We ran rev-vdW-DF2 on B/Cu(100) (1.7 B atoms/nm², most stable site) and found that its B z-coordinate relative to the top atoms of the clean slab (positive towards vacuum) is 0.53 Å, its r(B–nearest Cu) is 1.96 Å and its B Bader charge is -0.12 e.

We ran DD-r2SCAN on the C_i–Al_Si pair in silicon (net spin 0 μB at charge +1 and 1 μB at charge 0, in a metastable form at charge 0) (remark: it has rearranged away from the named sites; the same atoms are lower as another defect) and found that its ε(+1/0) − E_v is 0.49 eV and its E_c − ε(+1/0) is 0.66 eV.

We ran PBEsol ΔSCF on r2SCAN+rVV10 geometries on a surface Ge atom (bonded to H and 2 Ge, and to F of the adsorbate; 0.1 Å above the adsorbate-free surface's top heavy atom; one of 2 alike) beside reacted XeF2 (split into Xe (with no bond to the surface) and 2 × F (on Ge)) on H–Ge(100)(2×1) with one Ge–H bond per dimer atom (coverage 0.78 per nm²) (remark: its lab check passed, but had no case like this; a 3p hole stands in for the 3d one; other products may be lower) and found that its Ge 3d5/2 BE (vs. E_vac of the adsorbate-free surface, one-point calibration to experiment) is 34.48 eV and its Ge 3d5/2 core-level shift with respect to the substrate line is 0.78 eV.

We ran ωB97M-V//r2SCAN+rVV10 on the ligand transfer F* + BCl3 → Cl* + BFCl2, which hands Cl to a top Zn atom (originally bonded to 4 F and 1 O; already with 1 Cl in place of as many F) on fluorinated w-ZnO(10-10) (11.9 F/nm²) (1.34 nm² cell) (remark: r2SCAN+rVV10 missed its lab check on barriers; a barrierless path may exist; the saddle covers only part of the step; the surface is metastable, as it has a lower form) and found that its activation energy from the initial state is 0.05 eV, its transition-state energy vs. reactants at infinite separation is -0.49 eV and its E_a,rev (from the adsorbed products) is 1.02 eV.

When monolayer boron phosphide on a polar monolayer of CuInP2Se6 (2×2 on 1×1 cells, the polar layer strained to fit, the polar layer's dipole towards boron phosphide, which lies on its side with the Cu) is calculated with r2SCAN+rVV10 (remark: not checked against measurements), the valence band offset (boron phosphide's edge minus the polar layer's) is 0.207 eV, the valence band edge of boron phosphide relative to the vacuum below the polar layer is -5.776 eV, the conduction band offset (boron phosphide's edge minus the polar layer's) is -0.180 eV and the conduction band edge of boron phosphide relative to the vacuum below the polar layer is -4.732 eV.

When an Al vacancy near the interface of Al2O3 on Al0.25Ga0.75N(0001) (6.0 Å into the Al0.25Ga0.75N from interface 1, the Ga face, (0001), of Al0.25Ga0.75N against Al2O3, at a site bonded to 4 N) is calculated with HSE06 hybrid DFT (remark: one site in one model; this method missed its lab check), the vertical charge transition level above the Al0.25Ga0.75N VBM (charge 0 → -1) is 2.23 eV, the lattice relaxation energy following the vertical 0 → -1 transition is 0.66 eV, the vertical charge transition level above the Al0.25Ga0.75N VBM (charge -1 → 0) is 1.03 eV, the lattice relaxation energy following the vertical -1 → 0 transition is 0.54 eV and the mass-weighted structural difference between the equilibrium geometries in charge states 0 and -1 is 1.8 amu^½ Å.

We ran RPBE ΔSCF on r2SCAN+rVV10 geometries on a surface W atom (bonded to 2 O and 10 W, and to F of the adsorbate; 1.2 Å below the adsorbate-free surface's top heavy atom) beside reacted MoF6 (split into F5Mo (on O and W) and F (on W)) on p(2×1)-O/W(110) (0.5 ML, threefold hollow) (coverage 0.88 per nm²) (remark: its lab check passed, but had no case like this; other products may be lower) and found that its W 4f7/2 core-level binding energy (CLBE, Fermi-level reference, aligned to one measured peak) is 31.80 eV and its W 4f7/2 core-level shift with respect to the substrate line is 0.40 eV.

When rupture of the Si-B bond between SiH2(OH) and BH3 in the monoanionic boron-doped silicon cluster by the NH2O⁻ anion in water (3 further explicit waters, etchant at 1 mol/L, direct path with no adduct) is calculated with ωB97M-V/C-PCM//B3LYP-D4 (remark: this method missed its lab check; the change with temperature is unreliable; continuum solvation is poor at so high a charge), the common logarithm of the transition-state theory (TST) rate per bond per second in 1 molar etchant at 80 °C is -8.1.

When those unreacted O-H bonds that were held in place (3 per cell) around the step O-H* + ZrCl4 → O-ZrCl3* + HCl on hydroxylated (-111) surface of monoclinic HfO2 with 2.3 terminal OH/nm² and 2.3 bridging OH/nm² (1.3 nm² cell) is calculated with finite-field PBEsol (remark: not checked against measurements; the product may have lower forms; each bond is taken as a local mode), the integrated molar absorption coefficient summed over their IR stretching bands (after the step, field normal to the surface) is 52 km/mol.

When a vacancy of Zr in ZrSiO4 (I41/amd) (net spin 1 μB at charge +1 and 0 μB at charge 0) is calculated with DD-r2SCAN, the generalised configuration coordinate offset ΔQ between the +1 and 0 charge states is 2.21 amu^½ Å and the maximum displacement of any atom between the q = +1 and q = 0 geometries is 0.19 Å.

We ran RPBE//rev-vdW-DF2 on Rh(acac)3* → Rh(acac)2* + acac* on O-precovered Rh(211) (5.6 O/nm²) (1.78 nm² cell, acac: acetylacetonate) (remark: any barrier to entering the layer is left out; DFT didn't follow the whole path) and found that its energy of the activated complex relative to the reactant in the gas phase is 2.41 eV.

We ran r2SCAN+rVV10 on anatase-phase TiO2 with 1 Ti replaced by La and 1 O replaced by Cl in a cell of 16 formula units (lowest arrangement found, stress-free, space group P1, the ideal anatase cell's axes a ≤ b) (remark: this method missed its lab check; the cell is polar, so this may be a frozen ferroelectric's response) and found that its a-axis soft-mode frequency is 264 cm-1, its soft-mode frequency along the b axis is 90 cm-1, its soft-mode wavenumber along c is 421 cm-1, its proportion of the ionic dielectric response along a arising from the soft phonon is 0.13, its fraction of the b-axis ionic permittivity due to the soft mode is 0.08 and its ratio of the soft-mode dielectric strength to the ionic permittivity along c is 0.09.

When RuH2(PF3)4* + H* → RuH(PF3)4* + H2* on Al-terminated RuAl(100) with a H precoverage of 13.6 per nm² (1.61 nm² cell) is calculated with rev-vdW-DF2, the length of the breaking Ru-H bond in the transition state is 1.86 Å, the H–H separation in the transition state for the incipient bond is 1.13 Å, the magnitude of the TS imaginary frequency with the slab atoms held fixed is 593 cm-1, the total net Bader charge of the adsorbed species in the TS geometry is -1.01 e and the E_ZPE(TS) − E_ZPE(IS) is -0.11 eV.

We ran RPBE//rev-vdW-DF2 on Mo(CO)6* splitting into Mo(CO)5* and CO* on the (112) facet of tetragonal MoSi2, Si-terminated, with 19.4 Mo per nm² preadsorbed (1.65 nm² cell) (remark: only an estimate, as no saddle converged; the clean surface's value is doubtful) and found that its ΔΔE_TS (covered − clean, each vs. gas phase) is -4.15 eV.

We ran HSE06 on r2SCAN geometries on an In atom (bonded to 5 O; 3.18 Å from the defect) at interstitial H (charge +1; as a hydroxyl; nearest metals Zn at 2.4 Å, Zn at 2.5 Å, Zn at 2.5 Å, Zn at 2.7 Å and In at 3.2 Å) in amorphous InGaZnO_x (In/Ga/Zn molar ratio 1/1/4) (remark: such values missed their lab check, which had only other elements; a learned potential made the glass) and found that its nuclear quadrupole interaction constant C_Q(¹¹⁵In) is 268 MHz.

When tetragonal tantalum trialuminide (I4/mmm) (D022 structure, under a constant hydrostatic tension of 2 GPa, in tension along [100], other stresses relaxed, stress and strain counted from the hydrostatic state) is calculated with r2SCAN meta-GGA, the bond distance r_Ta–Al (bond with the largest elongation, ε_tensile = 0%) is 2.875 Å, the bond distance r_Ta–Al (bond with the largest elongation, ε_tensile = 1%) is 2.886 Å, the bond distance r_Ta–Al (bond with the largest elongation, ε_tensile = 2.5%) is 2.905 Å, the bond distance r_Ta–Al (bond with the largest elongation, ε_tensile = 5%) is 2.938 Å, the bond distance r_Ta–Al (bond with the largest elongation, ε_tensile = 7.5%) is 2.973 Å and the bond distance r_Ta–Al (bond with the largest elongation, ε_tensile = 10%) is 3.010 Å.